DFT results

At the r²SCAN level, Zr8C4O3 (C2/m) shows a relative width of the superconducting gap distribution on the Fermi surface (r2SCAN functional) of 37 %, a ξ0 (clean limit, r2SCAN) of 105 nm, a clean-limit London penetration depth (r2SCAN) of 74 nm, a λ⟨ω²⟩ (r2SCAN) of 842 meV² and a logarithmic average phonon frequency ω_log of 30.7 meV.
According to r²SCAN, CuGa3 (Immm) has a relative width of the superconducting gap distribution on the Fermi surface (r2SCAN functional) of 41 %, a ξ0 (clean limit, r2SCAN) of 424 nm, a clean-limit London penetration depth (r2SCAN) of 34 nm, a λ⟨ω²⟩ (r2SCAN) of 130 meV² and a logarithmic average phonon frequency ω_log in r2SCAN of 11.4 meV.
At the r²SCAN level, ordered Hf1.5Zr0.5N (C2/m) shows a relative width of the superconducting gap distribution on the Fermi surface (r2SCAN functional) of 43 %, a ξ0 (clean limit, r2SCAN) of 95 nm, a clean-limit London penetration depth (r2SCAN) of 73 nm, a λ⟨ω²⟩ (r2SCAN) of 445 meV² and a logarithmic average phonon frequency ω_log in r2SCAN of 18.4 meV.
At the r²SCAN level, Al3Pt4Pr2 (Cmce) shows a relative width of the superconducting gap distribution on the Fermi surface (r2SCAN functional) of 43 %, a ξ0 (clean limit, r2SCAN) of 211 nm, a clean-limit London penetration depth (r2SCAN) of 87 nm, a λ⟨ω²⟩ (r2SCAN) of 125 meV² and a logarithmic average phonon frequency ω_log in r2SCAN of 10.0 meV.
At the r²SCAN level, CaCuAs2 (Pnma) shows a relative width of the superconducting gap distribution on the Fermi surface (r2SCAN functional) of 56 %, a ξ0 (clean limit, r2SCAN) of 252 nm, a clean-limit London penetration depth (r2SCAN) of 75 nm, a λ⟨ω²⟩ (r2SCAN) of 130 meV² and a logarithmic average phonon frequency ω_log in r2SCAN of 12.5 meV.
According to r²SCAN, Hf4ZrN5 (I4/m) has a relative width of the superconducting gap distribution on the Fermi surface (r2SCAN functional) of 50 %, an intrinsic coherence length ξ0 of 64 nm, a clean-limit London penetration depth (r2SCAN) of 33 nm, a λ⟨ω²⟩ (r2SCAN) of 1122 meV² and a logarithmic average phonon frequency ω_log in r2SCAN of 24.0 meV.
At the r²SCAN level, Nd3B2N3 (Cmmm) shows a relative width of the superconducting gap distribution on the Fermi surface (r2SCAN functional) of 77 %, a ξ0 (clean limit, r2SCAN) of 47 nm, a clean-limit London penetration depth (r2SCAN) of 70 nm, a λ⟨ω²⟩ (r2SCAN) of 1416 meV², a logarithmic average phonon frequency ω_log in r2SCAN of 27.4 meV and a Jd (clean limit) of 44 MA/cm².
According to r²SCAN, Ca2InN (Cmcm) has a relative width of the superconducting gap distribution on the Fermi surface (r2SCAN functional) of 118 %, a ξ0 (clean limit, r2SCAN) of 116 nm, a clean-limit London penetration depth (r2SCAN) of 95 nm, a λ⟨ω²⟩ (r2SCAN) of 127 meV² and a logarithmic average phonon frequency ω_log in r2SCAN of 6.0 meV.
According to r²SCAN, Tb3ReB7 (Cmcm) has a relative width of the superconducting gap distribution on the Fermi surface (r2SCAN functional) of 70 %, a ξ0 (clean limit, r2SCAN) of 69 nm, a clean-limit London penetration depth (r2SCAN) of 137 nm, a λ⟨ω²⟩ (r2SCAN) of 924 meV² and a logarithmic average phonon frequency ω_log in r2SCAN of 28.4 meV.
At the r²SCAN level, Mo2Zr2C3 (C2/m) shows a relative width of the superconducting gap distribution on the Fermi surface (r2SCAN functional) of 38 %, a ξ0 (clean limit, r2SCAN) of 211 nm, a clean-limit London penetration depth (r2SCAN) of 60 nm, a λ⟨ω²⟩ (r2SCAN) of 834 meV² and a logarithmic average phonon frequency ω_log in r2SCAN of 27.9 meV.